Computed values

a-Si2N2O surface with 1.7 NH2 nm⁻², 3.4 OH nm⁻² and 3.4 NH nm⁻², reaction O-H* + GeH4 → O-GeH3* + H2, 1.18 nm² supercell | ωB97M-V//r2SCAN+rVV10 (remark: not checked against measurements; its edge-sharing tetrahedra may be unusually reactive; one patch of a glass that a learned potential made; the slab has a lower form) | reaction energy with the products still adsorbed, referenced to the separated reactants -0.23 eV | reaction energy between isolated reactants and isolated products -0.15 eV | desorption energy E_des of the gas-phase product 0.07 eV
reaction Ru(acac)2* → Ru(acac)* + acac* on Al-terminated RuAl(100), acac: acetylacetonate | r2SCAN+rVV10//rev-vdW-DF2 (remark: this method puts whole depositions too far uphill) | ΔEr (each adsorbed species calculated separately) 0.81 eV
the reaction CN* → C* + N* on Al-terminated Al3Ti(110) | rev-vdW-DF2 (remark: not checked against measurements) | ΔEr (each adsorbed species calculated separately) -0.38 eV
surface reaction Ti(CH3CH(CH2)CH3)Br3(ads) → TiBr3(ads) + CH3CH(CH2)CH3(ads) on Al-terminated γ-TiAl(110) | RPBE//rev-vdW-DF2 (remark: this method puts whole depositions too far uphill; may include the slab's own magnetism) | ΔEr (each adsorbed species calculated separately) -0.19 eV
the reaction NH3* → NH2* + H* on Ru(0001) precovered with 2.0 tmm per nm², 1.02 nm² cell, tmm: trimethylenemethane | rev-vdW-DF2 (remark: not checked against measurements) | ΔEr (each adsorbed species calculated separately) -0.39 eV
*AlH2 → *AlH + *H over Cu(111) | RPBE//rev-vdW-DF2 (remark: this method puts whole depositions too far uphill) | ΔEr (each adsorbed species calculated separately) -0.18 eV
amorphous fluorinated silicon oxide (SiOF) with 7 at.% fluorine (simulation cell Si36F8O68), reaction Si-O + NH3 → Si-NH2 + H-O of one molecule with one Si-O bond, mean value for 3 representative bonds | r2SCAN on r2SCAN+rVV10 geometries (remark: the same calculation in r2SCAN+rVV10 missed its lab check on reaction energies; the glass is a bond-switching model) | reaction energy relative to the gas-phase molecule and the pristine glass (negative = exothermic) 1.00 eV
SiH3SiH(a) → SiH3(a) + SiH(a) at the Si-terminated WSi2(112) surface, tetragonal polymorph | rev-vdW-DF2 (remark: not checked against measurements) | ΔEr (each adsorbed species calculated separately) -0.30 eV
SiO2(101) (α-cristobalite, 4.9 single silanols/nm²), reaction O-SiHCl2* + H → O-SiHCl* + HCl (ligand's removal by a hydrogen atom; following O-H* + SiHCl3 → O-SiHCl2* + HCl; the grafted Si is bonded to one O of the surface), 1.63 nm² supercell | r2SCAN+rVV10 (remark: not checked against measurements) | reaction energy with reactants and products at infinite separation 0.34 eV | reaction energy ΔE from non-interacting reactants to adsorbed products, desorption not included -0.03 eV | desorption energy of the gaseous byproduct 0.37 eV
splitting of adsorbed H2 into 2 adsorbed hydrogen atoms on the molybdenum (110) surface carrying 2.3 C6H6 species per square nanometer, surface cell area 1.75 nm² | rev-vdW-DF2 (remark: not checked against measurements) | ΔEr (each adsorbed species calculated separately) -0.94 eV
the reaction Ta(N(CH3)2)2* → Ta(CH3NCH2)(N(CH3)2)* + H* on Al-terminated Al3Ta(110) | optB88-vdW//rev-vdW-DF2 (remark: this method puts whole depositions too far uphill) | ΔEr (each adsorbed species calculated separately) -0.01 eV
loss of one Cl atom from adsorbed SiClN(CH3)2 to the surface, forming SiN(CH3)2* and Cl*, on Si-terminated TaSi2(10-12) | optB88-vdW//rev-vdW-DF2 (remark: not checked against measurements) | ΔEr (each adsorbed species calculated separately) -0.08 eV
the reaction Mo((CH3)3CN)2(N(CH3)2)(NH2)* → Mo((CH3)3CN)2(N(CH3)2)* + NH2* on Mo/N-terminated β-Mo2N(001) | optB88-vdW//rev-vdW-DF2 (remark: this method puts whole depositions too far uphill; the program warned about an electronic state) | ΔEr (each adsorbed species calculated separately) 0.58 eV
amorphous Al2O3 with 7.2 OH/nm², reaction O-H* + MoO2Cl2 → O-MoO2Cl* + HCl at a full inhibitor layer of aniline (bound by aniline + OH* → C6H6N* + H2O; 4.5 per nm²), 1.11 nm² supercell | optB88-vdW//r2SCAN+rVV10 (remark: not checked against measurements; one patch of a glass that a learned potential made; the slab has a lower form) | reaction energy between isolated reactants and isolated products 0.75 eV
TiN(100) (clean surface), reaction HfCl4 → HfCl3* + Cl*, 1.16 nm² supercell | rev-vdW-DF2//r2SCAN+rVV10 (remark: not checked against measurements) | reaction energy with the products still adsorbed, referenced to the separated reactants -1.76 eV
Si0.5Ge0.5(100)-2×1 with one F saturating the dangling bond of each dimer atom, etch step H(g) → H (on the site's neighbour Si), with the surface's Ge-Si parted (the first reaction of H• near the Si-Si back bond of (*GeF)(*Si)2SiF), at a site with one Si that starts bonded to Si at 2.35, Ge at 2.40, Ge at 2.40 and Ge at 2.40 Å, 1.22 nm² cell | rev-vdW-DF2//r2SCAN+rVV10 (remark: not checked against measurements; one random arrangement of the alloy) | E_rxn (product minus isolated reactants) -1.40 eV
the reaction CHCHC(CHC)CHCH* + O* → CHCHC(CHC)CHC* + OH* on Co(0001) | r2SCAN+rVV10//rev-vdW-DF2 (remark: not checked against measurements; its magnetic state may differ from rev-vdW-DF2's) | ΔEr (each adsorbed species calculated separately) 0.23 eV
the reaction WHOCl3* + H* → WOCl3* + H2* on W(110) | RPBE//rev-vdW-DF2 (remark: this method puts whole depositions too far uphill) | ΔEr (each adsorbed species calculated separately) 0.11 eV
amorphous HfO2 with 6.7 OH/nm², reaction [C6H6N]* + Hf(OtBu)4 → OtBu* + [C6H6N]Hf(OtBu)3 (Hf(OtBu)4 = tetrakis(tert-butoxo)hafnium) at a full inhibitor layer of aniline (bound by aniline + OH* → C6H6N* + H2O; 4.2 per nm²), less one molecule per cell,, 1.19 nm² supercell | r2SCAN+rVV10 (remark: not checked against measurements; one patch of a glass that a learned potential made) | reaction energy with the products still adsorbed, referenced to the separated reactants 0.58 eV | reaction energy between isolated reactants and isolated products 0.18 eV
elementary step cyclo[CH2CHCHCHCH2CHCHCH]* ⟶ cyclo[CH2CHCHCHCHCHCHCH]* + H* on the Al-terminated (001) facet of θ-phase CuAl2 | optB88-vdW//rev-vdW-DF2 (remark: not checked against measurements) | ΔEr (each adsorbed species calculated separately) 0.35 eV
amorphous Si3N4 with 4.3 NH2 and 4.3 NH per 100 Å² of surface, reaction N-H* + SiHCl3 → N-SiHCl2* + HCl, 1.16 nm² supercell | r2SCAN+rVV10 (remark: not checked against measurements; its edge-sharing tetrahedra may be unusually reactive; one patch of a glass that a learned potential made; the slab has a lower form) | reaction energy between isolated reactants and isolated products -0.08 eV
*COH → *CO + *H over Rh(111) | rev-vdW-DF2 (remark: not checked against measurements) | ΔEr (each adsorbed species calculated separately) -0.71 eV
AlH(CH3)Cl* → AlH(CH3)* + Cl* on Al/Co-terminated CoAl(110) | rev-vdW-DF2 (remark: this method puts whole depositions too far uphill) | ΔEr (each adsorbed species calculated separately) -0.33 eV
the reaction OH* → H* + O* on Ir(111) precovered with 9.7 O per nm², 1.03 nm² cell | r2SCAN+rVV10//rev-vdW-DF2 (remark: not checked against measurements; the layer rearranges into a higher form than its reference, and a lower one may exist; the search may have missed a lower arrangement of the layer) | ΔEr (each adsorbed species calculated separately) 0.73 eV